DFT results

1. bare Cu(111) vs. methylated a-SiO2 as a SiOCH model (2.8 nm⁻² Si-CH3, 1.4 nm⁻² OH), initial uptake of bis(ethylcyclopentadienyl)ruthenium after the inhibitor trichloro(propyl)silane (100 Pa; a layer with a one-molecule gap in each cell wherever it stays), 10 Pa precursor partial pressure: transition-state theory on r²SCAN+rVV10 (no better than guessing on published processes) (remark: this method missed its lab check on sticking probabilities; first steps on ideal surfaces, not a film's selectivity; one patch of a glass that a learned potential made; the limits are for a further step that takes 1 s or no time; the slab may have a lower form; this approach missed its lab check on selectivity; uptake on Cu(111) may be too high; uptake on SiOCH may be too high) lower limit of log10 of the uptake rate on Cu(111) over that on SiOCH (150 °C) 15.5, upper limit of log10 of the uptake rate on Cu(111) over that on SiOCH (150 °C) 19.4